Calculated properties

At the HSE06 hybrid DFT level, BeZnSe2 (R-3m) shows a lowest zone-centre optic mode frequency (negative when imaginary) of -129.5 cm-1.

At the PET-MAD-S 1.6 (machine-learned potential) level, HfPtGe (P6_3mc) shows a lowest zone-centre optic mode frequency (negative when imaginary) of 74.57 cm-1.

According to PET-OMat-S (machine-learned potential), Zr2MnVPt4 (Cmmm) has a lowest zone-centre optic mode frequency (negative when imaginary) of 81.50 cm-1.

According to SevenNet-l3i5+D3(BJ) (machine-learned potential), NaInSnO4 (I-4) has a lowest zone-centre optic mode frequency (negative when imaginary) of 129.6 cm-1.

According to PET-OMat-S (machine-learned potential), Ba2AgAuSb2 (P-6m2) has a lowest zone-centre optic mode frequency (negative when imaginary) of 43.40 cm-1.

At the SOGGA level, As3BN4 (P-43m) shows a lowest zone-centre optic mode frequency (negative when imaginary) of -195.0 cm-1.

At the PBEsol+D3 level, hexagonal GaS (+3.38% [1-100]/[11-20] shear strain) shows a lowest zone-centre optic mode frequency (negative when imaginary) of 26.55 cm-1.

According to GGA-PBEsol, ScIrNiIn (F-43m) has a lowest zone-centre optic mode frequency (negative when imaginary) of 124.7 cm-1.

At the PET-OMat-S (machine-learned potential) level, KHI2 (I4/mcm) ((001)-plane biaxial strain: +3%) shows a lowest zone-centre optic mode frequency (negative when imaginary) of 28.11 cm-1.

According to r2SCAN meta-GGA, SrCa2Ga4 (Immm) (+3.6% biaxial strain in the (001) plane) has a lowest zone-centre optic mode frequency (negative when imaginary) of 64.32 cm-1.

At the r2SCAN meta-GGA level, ordered PbGe0.5Si3.5 (R3m) shows a lowest zone-centre optic mode frequency (negative when imaginary) of 33.78 cm-1.

At the PET-OMat-S (machine-learned potential) level, Mo3Mn (Cmmm) shows a lowest zone-centre optic mode frequency (negative when imaginary) of 111.8 cm-1.

At the GGA-PBEsol level, Ca2La4CoNi3 (Cm) (+2% equibiaxial strain in (001), other strain components zero) shows a lowest zone-centre optic mode frequency (negative when imaginary) of 51.26 cm-1.

At the r2SCAN meta-GGA level, B11 TiAu (P4/nmm) (+3.38% [110]/[001] shear strain) shows a lowest zone-centre optic mode frequency (negative when imaginary) of 98.29 cm-1.

At the GGA-PBEsol level, LaPtSi3 (I4mm) shows a lowest zone-centre optic mode frequency (negative when imaginary) of 104.7 cm-1.

According to PET-OMAD-S (machine-learned potential), CdSbP (I2_12_12_1) has a lowest zone-centre optic mode frequency (negative when imaginary) of 71.81 cm-1.

At the GGA-PBEsol level, YAuInGa4 (P4/mmm) shows a lowest zone-centre optic mode frequency (negative when imaginary) of 54.78 cm-1, a phonon-induced electrical resistivity parallel to the basal plane at room temperature of 19.26 micro-ohm cm, a c-axis resistivity due to electron-phonon scattering at room temperature of 40.80 micro-ohm cm, a dimensionless electron–phonon coupling λ_el-ph of 0.688 and an electron mean free path (EMFP) at room temperature of 5.415 nm.

According to GGA-PBEsol, galena (PbS) (Fm-3m) (+1% [110] uniaxial strain, lateral dimensions fixed) has a lowest zone-centre optic mode frequency (negative when imaginary) of 47.80 cm-1.

According to r2SCAN+D3(BJ), ilmenite-type MgGeO3 (R-3) (-3% uniaxial strain along [0001], other dimensions held) has a lowest zone-centre optic mode frequency (negative when imaginary) of 215.6 cm-1, a ⟨ε_∞⟩ of 3.366, a directionally averaged long-wavelength refractive index of 1.835 and an optical anisotropy Δn (n_e − n_o) of -0.091. As measured, unstrained MgGeO3 (phase not stated) has a refractive index of 1.755 (at 589 nm, middle principal value).

According to r2SCAN meta-GGA, Mn2Fe2Ni (I4mm) (-0.5% uniaxial strain along [001]) has a lowest zone-centre optic mode frequency (negative when imaginary) of 106.4 cm-1.

According to r2SCAN meta-GGA, Hf2N2Se (Immm) has a lowest zone-centre optic mode frequency (negative when imaginary) of 55.99 cm-1, an average lattice thermal conductivity at room temperature of 12.44 W/mK and an isotropic average of the lattice thermal conductivity tensor at room temperature in the absence of isotopic disorder of 12.71 W/mK.

According to HSE06 hybrid DFT, KSe (P6_3/mmc) (using the KTe cell parameters) has a lowest zone-centre optic mode frequency (negative when imaginary) of 20.83 cm-1.

According to GGA-PBEsol, AgGa3As2Se2 (P-4m2) (+1.2% biaxial strain in the (110) plane) has a lowest zone-centre optic mode frequency (negative when imaginary) of 33.92 cm-1.

According to GGA-PBEsol, Na2TlPS4 (I-42m) has a lowest zone-centre optic mode frequency (negative when imaginary) of 36.22 cm-1, a ⟨ε_∞⟩ of 5.153, a directionally averaged long-wavelength refractive index of 2.270 and an optical anisotropy Δn (n_e − n_o) of 0.165.

At the MACE-MPA-0 (machine-learned potential) level, ZrRuNiGa (F-43m) shows a lowest zone-centre optic mode frequency (negative when imaginary) of 154.4 cm-1.

At the GGA-PBEsol level, MoIr2Al (P4/mmm) shows a lowest zone-centre optic mode frequency (negative when imaginary) of 114.8 cm-1.

According to HSE12s, α-VIr (under uniaxial strain of +2.4% in the [010] direction) has a lowest zone-centre optic mode frequency (negative when imaginary) of 128.7 cm-1.

According to r2SCAN+D3(BJ), Sn2TaSe4Te2 (C2/m) (+1% biaxial strain in the (001) plane) has a lowest zone-centre optic mode frequency (negative when imaginary) of -54.94 cm-1.

According to HSE06 hybrid DFT, Ti3Se (Cmcm) (on the lattice of Ti3S) has a lowest zone-centre optic mode frequency (negative when imaginary) of 118.4 cm-1.

At the GGA-PBEsol level, Ag3CuCl4 (I-42m) (+3.6% equibiaxial strain in (100), other strain components zero) shows a lowest zone-centre optic mode frequency (negative when imaginary) of 27.47 cm-1.

According to GGA-PBEsol, Tl2PdHgI6 (C2/m) has a lowest zone-centre optic mode frequency (negative when imaginary) of 13.96 cm-1.

At the r2SCAN meta-GGA level, V4PdZn (P4/mmm) shows a lowest zone-centre optic mode frequency (negative when imaginary) of 65.16 cm-1.